{"compound": "TiTa₂Mn₃", "space_group": "#123", "method": "r²SCAN", "log moment slope with log volume": 6.30, "hydrostatic bulk modulus [GPa]": 223}
{"compound": "Tl₃DySb₂S₆", "space_group": "#12", "method": "r2SCAN+rVV10", "electrons per atom (filled shells, Tl 6s)": 1.9, "band centre from the valence band top (filled shells, Tl 6s) [eV]": -4.49, "electrons per atom (filled shells, Tl 6p)": 1.0, "electrons per atom (filled shells, Dy 5d)": 1.8, "electrons per atom (filled shells, Sb 5s)": 1.9, "band centre from the valence band top (filled shells, Sb 5s) [eV]": -7.81}
{"compound": "Ni₃Sb₂Te₂", "space_group": "#12", "method": "r²SCAN", "elastic constant (C44) [GPa]": 42.0, "elastic constant (C55) [GPa]": 43.8, "elastic constant (C66) [GPa]": 40.4, "elastic constant (C15) [GPa]": -17.2, "elastic constant (C25) [GPa]": -1.5, "elastic constant (C35) [GPa]": -8.5}
{"compound": "Na3Rh3TiS8", "space_group": "R-3m", "method": "r2SCAN + spin-orbit coupling", "valence spin splitting [meV]": 0.00, "valence spin splitting coefficient α [eV Å]": 0.00, "conduction spin splitting [meV]": 0.00, "conduction spin splitting coefficient α [eV Å]": 0.00}
{"compound": "Na₂AgCuF₆", "space_group": "#14", "method": "r2SCAN shifted to the HSE06 gap", "refractive index at long wavelengths": 2.46, "electronic permittivity": 6.03, "refractive index at 589 nm": 0.60, "birefringence at long wavelengths": 0.537, "birefringence at 589 nm": 0.557, "onset of direct absorption at 1 per μm [eV]": 1.36}
{"compound": "HfGeSe₄", "space_group": "#36", "method": "r2SCAN + spin-orbit coupling", "valence spin splitting [meV]": 0.00, "valence spin splitting coefficient α [eV Å]": 0.07, "conduction spin splitting [meV]": 6, "conduction spin splitting coefficient α [eV Å]": 0.17}
{"compound": "AgSO₄ (silver(II) sulfate)", "space_group": "#62", "method": "HSE06", "calculated band gap [eV]": 1.78}
{"compound": "SrNi4Si4", "space_group": "P42/nmc", "method": "r²SCAN", "states at the Fermi level per eV per atom of its element (Sr 4d)": 0.29, "states at the Fermi level per eV per atom of its element (Ni 3d)": 0.39, "states at the Fermi level per eV per atom of its element (Si 3p)": 0.25}